Simulation summary

S6Se4Sn4Zr [P3m1], point defect P_S (site 4 of 6), 1 in 18
functional: r2SCAN+rVV10
remark: doubtful: it includes the strain energy of another functional's geometry
substitutional energy: 2.2 eV

ScBi2AlO6 [P21/c], Si substituting for Bi, 1 in 8
functional: HISS
computed width of the largest electronic gap close to EF: 2.119 eV
computed energy separation between the highest filled and lowest empty states: 1.888 eV
cell spin magnetic moment: 1 μ_B

anti-CdCl2-type Cs2O [R-3m], (11-20) surface, 12.4 Å film
functional: DFT (LDA)
remark: doubtful: it includes the strain energy of another functional's geometry
surface energy: 0.3 J/m^2

SrRuIrSi2 [I-4m2], Pt substituting for Ru, 1 in 5
functional: PET-OMAD-S (machine-learned potential)
substitutional energy: -0.6 eV

(100)-oriented Ir2NiO6 surface [P42/mnm], 8.9 Å film
functional: DFT-r2SCAN
remark: doubtful
surface energy: 1.9 J/m^2

Mg3Y3IrAgCu [P3]
functional: AM05
mean density of states in a window of roughly ±0.4 eV centred on EF: 0.761 states/eV per atom

O8ScTa2Y [C2]
functional: DFT-HSE06
computed width of the largest electronic gap close to EF: 5.441 eV
computed energy separation between the highest filled and lowest empty states: 5.441 eV

AlCo3Mn5Nb3 [P3m1], neutral point defect Va_Mn (next to 3 Co and 3 Mn), 36-atom cell
functional: DFT-r2SCAN
mean density of states in a window of roughly ±0.4 eV centred on EF: 1.135 states/eV per atom

Ti4RhPd [P4/mmm], (110) surface, 8.6 Å film
functional: BEEF-vdW
mean density of states in a window of roughly ±0.2 eV centred on EF: 1.299 states/eV per atom

nickel carbide (Ni3C) [P6322], (11-20) surface plane, 6.8 Å film
functional: DFT-r2SCAN
mean density of states in a window of roughly ±0.2 eV centred on EF: 0.714 states/eV per atom

Pd3Au2Cu3 [Pmmm], Ni substituting for Pd (site 2 of 3), 1 in 12
functional: r2SCAN+rVV10
mean density of states in a window of roughly ±0.4 eV centred on EF: 0.534 states/eV per atom

(001)-oriented Nb11Ta surface [Immm], 4.9 Å film
functional: DFT-PBEsol
vacuum work function: 3.7 eV